Simulation summary

We ran r2SCAN+rVV10 shifted to the HSE06 gap on Rb$_{2}$HgPdCl$_{6}$ [I4/mmm, no. 139] and found that its refractive index at 589 nm (across c) is 2.43 and its refractive index at 589 nm (along c) is 3.69.

When BaIrAl$_{9}$ [P6$_{3}$/mmc, no. 194] is calculated with DFT-r2SCAN, the mean Bader basin volume (Ba) is 25.9 Å³, the mean Bader basin volume (Ir) is 40.7 Å³ and the mean Bader basin volume (Al) is 15.8 Å³.